Calculated properties

At the r2SCAN+rVV10 level, the reaction Si3H8(g) → Si2H5* + SiH3* (dissociative adsorption) at two bonded surface atoms (bare Ge and bare Ge) on otherwise H-terminated Ge(110) (1.36 nm² slab cell) shows a Si-Ge distance at the transition state (a bond that the reaction forms, shorter of two) of 2.57 Å, a Si-Ge distance at the transition state (a bond that the reaction forms, longer of two) of 2.61 Å, a Si-Si distance at the transition state (a bond that the reaction breaks) of 2.58 Å and a lower bound on the transition state's imaginary frequency of 189 cm-1.
At the r2SCAN+rVV10 level, the reaction SiHCl3(g) → SiHCl2* + Cl* (dissociative adsorption; SiHCl2 goes to the Ge atom and Cl to the Si atom) at neighbouring atoms of two dimers in one row (bare Si and bare Ge) on otherwise H-covered Si(001)-2×1 (2.36 nm² cell) shows a Si-Ge distance at the transition state (a bond that the reaction forms) of 3.05 Å, a Cl-Si distance at the transition state (a bond that the reaction forms) of 2.48 Å, a Si-Cl distance at the transition state (a bond that the reaction breaks) of 2.16 Å and a lower bound on the transition state's imaginary frequency of 99 cm-1.